crystal	space group	system	method	remark	result
amorphous phase of In-Ga-Zn-O with 2:1:3 cation stoichiometry	-	In atom (neighbours O at 2.08, 2.14, 2.19, 2.21, 2.31 and 2.41 Å; nearest metal Zn at 2.99 Å; 4.99 Å from the defect) at an O vacancy (charge +1; the missing O was bonded to 2 In, 1 Ga and 1 Zn; nearest metals In at 1.9 Å, Zn at 2.2 Å, Ga at 2.3 Å, In at 2.8 Å and Zn at 3.7 Å)	r2SCAN meta-GGA	a learned potential made the glass; this form is never the stable one in HSE06	net s spin on the atom (in its PAW sphere) 0.005 electrons; net p spin on the atom (in its PAW sphere) 0.003 electrons; net d spin on the atom (in its PAW sphere) 0.001 electrons
Lu5Si3	P63/mcm	DFT-r2SCAN optimised crystal structure	HSE06 + Boltzmann transport with a constant relaxation time	the same calculation in r2SCAN missed its lab check on Hall coefficients for a constant mean free path	ordinary weak-field Hall coefficient at 295 K (negative if electron-like) (field along a) -14.7 ×10⁻¹⁰ m³/C; ordinary weak-field Hall coefficient at 295 K (negative if electron-like) (field along c) -28.0 ×10⁻¹⁰ m³/C; ordinary weak-field Hall coefficient at 295 K (negative if electron-like) (averaged over directions) -19.1 ×10⁻¹⁰ m³/C
substitutional Si_(1−x)As_x (Fd-3m, x = 3.12%, [As] = 1.5×10²¹ cm⁻³)	-	periodic dopants in the neutral charge state, lattice vectors of the r2SCAN-relaxed undoped host	r2SCAN meta-GGA	not checked against measurements	change from spin-orbit coupling in the Fermi level's depth in the band (undoped host with as many electrons in rigid bands) 0.000 eV
an O vacancy in amorphous Ga-Zn oxide (Ga:Zn = 1:5)	-	mean over sites	HSE06 (relaxed in HSE06)	a learned potential made the glass; not checked against measurements; in r2SCAN it would probably ionise first at most sites; a larger cell would probably lower r2SCAN's barrier at most sites	lowest single-hop barrier (charge 0, the vacancy moves) 1.69 eV